First-principles data

According to LDA, a free-standing 2D crystal of MoTe4W has an E_vac − E_CBM of 4.10 eV.